Formula  Symmetry  System  Method  Remark  Initial-state Ge 2p binding-energy shift from the perfect crystal (mean over 3 atoms 2.6 Å from the defect's centre) [eV]  Initial-state Ge 2p binding-energy shift from the perfect crystal (mean over 3 atoms 3.0 Å from the defect's centre) [eV]  Initial-state Ge 2p binding-energy shift from the perfect crystal (mean over 6 atoms 4.0 Å from the defect's centre) [eV]  Initial-state Ge 2p binding-energy shift from the perfect crystal (mean over 2 atoms 4.2 Å from the defect's centre) [eV]  Initial-state Ge 2p binding-energy shift from the perfect crystal (mean over 2 atoms 4.8 Å from the defect's centre) [eV]  Initial-state Ge 2p binding-energy shift from the perfect crystal (mean over 3 atoms 5.1 Å from the defect's centre) [eV]
diamond-cubic Ge  Fd-3m  C on Ge's site next to Si on Ge's site, at the measured lattice, charge 0  r2SCAN  such values missed their lab check; one k-point can split like atoms by about 0.3 eV  0.48  0.01  0.03  -0.06  0.06  0.07